1. excess Na atom in non-crystalline Ta50Si20N30, relaxed from the largest voids, mean over sites: PBEsol on r2SCAN geometries (remark: the same calculation in r2SCAN missed its lab check; a learned potential made the glass; some hops don't start from their lowest state; an estimate, as the glass settled further at some sites; single hops understate the barrier to diffusion) solution energy at the saddle point of the lowest-barrier hop, relative to bulk Na 3.42 eV
2. an extra Ru atom in amorphous Ru50Ti50, relaxed from the largest voids, mean over sites: DFT-r2SCAN (remark: not checked against measurements; a learned potential made the glass; the glass settled further at some sites; some hops end in hardly any well) solution energy at the saddle point of the lowest-barrier hop, relative to bulk Ru 0.88 eV
3. excess P atom in non-crystalline TiB2, relaxed from the largest voids, mean over sites: DFT-r2SCAN (remark: this method missed its lab check; a learned potential made the glass; the glass settled further at some sites; an estimate, as the glass settled further at some sites; single hops understate the barrier to diffusion) solution energy at the saddle point of the lowest-barrier hop, relative to bulk P 1.54 eV
4. excess Zn atom in non-crystalline TaN, relaxed from the largest voids, mean over sites: PBEsol on r2SCAN geometries (remark: the same calculation in r2SCAN missed its lab check; a learned potential made the glass; the glass settled further at some sites; an estimate, as the glass settled further at some sites; single hops understate the barrier to diffusion) solution energy at the saddle point of the lowest-barrier hop, relative to bulk Zn 2.37 eV
5. excess Nb atom in non-crystalline Ru50Zr50, relaxed from the largest voids, mean over sites: RPBE on r2SCAN geometries (remark: not checked against measurements; a learned potential made the glass; some hops end in hardly any well) solution energy at the saddle point of the lowest-barrier hop, relative to bulk Nb 1.74 eV
6. excess Re atom in non-crystalline TaC, relaxed from the largest voids, mean over sites: RPBE on r2SCAN geometries (remark: the same calculation in r2SCAN missed its lab check; a learned potential made the glass; the glass settled further at some sites; an estimate, as the glass settled further at some sites; other atoms move most in some hops; single hops understate the barrier to diffusion) solution energy at the saddle point of the lowest-barrier hop, relative to bulk Re 1.58 eV
7. excess Ta atom in non-crystalline TaN, relaxed from the largest voids, mean over sites: PBEsol on r2SCAN geometries (remark: the same calculation in r2SCAN missed its lab check; a learned potential made the glass; other atoms move most in some hops; an estimate, as the glass settled further at some sites; single hops understate the barrier to diffusion) solution energy at the saddle point of the lowest-barrier hop, relative to bulk Ta 1.91 eV
8. excess Pd atom in non-crystalline MoN, relaxed from the largest voids, mean over sites: PBEsol on r2SCAN geometries (remark: the same calculation in r2SCAN missed its lab check; a learned potential made the glass; some hops end in hardly any well; an estimate, as the glass settled further at some sites; the glass settled further at some sites; single hops understate the barrier to diffusion) solution energy at the saddle point of the lowest-barrier hop, relative to bulk Pd 2.08 eV